Computed values

| formula | space group | system | theory | remark | result |
|---|---|---|---|---|---|
| amorphous InGaZnO4 (cooled at 270 K/ps) | - | O atom (bonded to 2 In, 1 Ga and 1 Zn; 2.62 Å from the defect) at an O vacancy holding one H (charge -1; as H on metal; the missing O was bonded to 2 In and 1 Zn; nearest metals In at 1.9 Å, In at 2.0 Å, In at 2.6 Å, Ga at 3.2 Å and Ga at 3.3 Å) | HSE06 on r²SCAN geometries | such values missed their lab check; a learned potential made the glass; metals trap two of the electrons, and in HSE06 such forms are almost never as stable as charge +1; includes a lasting rearrangement of the glass | ¹⁷O C_Q 2.96 MHz |
| ruthenium silicide (Ru2Si) | Pnma, orthorhombic | off-stoichiometric, +0.2 at.% Ru | PBEsol + transition-state theory with r²SCAN vibrations | the same calculation in r2SCAN missed its lab check on diffusion in compounds; a lower path may exist | activation energy for net-transport (not tracer) diffusion of Ru along the a axis at 300 °C 3.95 eV; base-10 logarithm of the net-transport diffusion coefficient of ruthenium along [100], as distinct from its tracer value, in cm²/s at 100 °C -53.3; base-10 logarithm of the net-transport diffusion coefficient of ruthenium along [100], as distinct from its tracer value, in cm²/s at 300 °C -34.6; base-10 logarithm of the net-transport diffusion coefficient of ruthenium along [100], as distinct from its tracer value, in cm²/s at 400 °C -29.5 |
| amorphous SiO2 with 4.1 OH per 100 Å² of surface | - | reaction [C6H5N]H* + MoO2Cl2 → [C6H5N]MoO2Cl* + HCl at a full inhibitor layer of aniline (bound by aniline + OH* → C6H6N* + H2O; 3.4 per nm²), 1.45 nm² surface unit cell, gas-phase pressure of 10 Pa | transition-state theory on HSE06-D3(BJ)//r²SCAN+rVV10 | not checked against measurements; one patch of a glass that a learned potential made; the slab has a lower form; with estimated vibrations | log10(k/s⁻¹) from the adsorbed state at 400 °C -1.0 |
| dissociative electron attachment to gas-phase ZnBrI yielding Br⁻ and ZnI | - | - | ωB97M-V//ωB97X-D3(BJ) | not checked against measurements | 0 K thermochemical threshold energy 0.50 eV |